Computed values

PuZn2 (space group Fd-3m) was studied in MACE-MPA-0 (machine-learned potential), where its longitudinal speed of sound in a polycrystal equals 3.298 km/s, its transverse speed of sound in a polycrystal equals 1.742 km/s and its elastic Debye temperature equals 216.9 K.
Within mBEEF, NbWMoSe6 (space group No. 8) (at p = 2 GPa) is found to have a density of states within about 0.2 eV of the Fermi level of 0.395 states/eV per atom.
Within CHGNet 0.3.0 (machine-learned potential), CaI2 (space group No. 62) is found to have a volume of 46 Å³/atom.
Within evGW0@r2SCAN, CuInHf2O6 (space group No. 146) is found to have a theoretical smallest direct gap of 2.874 eV.
Ta11W (space group Cmmm) (+3% biaxial strain in the (001) plane) was studied in PET-OMAD-S (machine-learned potential), where its volume equals 18 Å³/atom.
Within GGA-PBEsol, BaCaAg2As2 (space group P-3m1) (+1.5% uniaxial strain along [11-20]) is found to have a volume of 24 Å³/atom.
ordered CdS0.75Te0.25 (space group No. 6) was studied in r2SCAN meta-GGA, where its electron effective mass equals 0.14 m_e.
ordered W0.5Mo0.5PAs (space group No. 8) ((010) in-plane biaxial strain of +2.25%, no out-of-plane cell relaxation) was studied in PET-OMat-S (machine-learned potential), where its energy relative to the unstrained cell equals 17.33 meV/atom and its mean in-plane stress, positive in tension equals 7.310 GPa.
MgCrF5 (space group No. 15) (with the lattice vectors of MnCrF5) was studied in GGA-PBEsol (remark: doubtful), where its electron effective mass equals 2.28 m_e.
Mn2GeCl6 (space group No. 12) was studied in MVS, where its magnetic moment equals 1.1 μB/atom.
AgZnGaSe3 (space group No. 8) (uniaxially strained by +1% along [010]) was studied in r2SCAN+D3(BJ)-ATM, where its volume equals 24 Å³/atom.
Mn3Au5 (space group No. 65) (at p = 6 GPa) was studied in r2SCAN+rVV10, where its density of states within about 0.2 eV of the Fermi level equals 0.433 states/eV per atom, its spin polarisation near the Fermi level equals -39.66 % and its largest spin moment on one atom equals 4.301 μB.
Within MS-B86bl, ZrSi2 (space group No. 180) is found to have a density of states within about 0.2 eV of the Fermi level of 0.412 states/eV per atom.
Within HSE06 hybrid DFT, ScFeC2 (space group No. 38) ((001) in-plane biaxial strain of +1.6%, no out-of-plane cell relaxation) is found to have a theoretical band gap of 0.0 eV.
Within r2SCAN meta-GGA, Ti2InN (space group No. 194) (uniaxially strained by -1.6% along [1-100]) is found to have a theoretical band gap of 0.0 eV. In the lab, unstrained Ti2InN (Cr2AlC type, P63/mmc) shows a band gap of 0 eV (a metal, no gap).
Within Tersoff (force field), BeO (space group P42/mnm) (+0.5% biaxial strain in the (001) plane) is found to have an energy relative to the unstrained cell of 0.720 meV/atom and a mean in-plane stress, positive in tension of 2.723 GPa.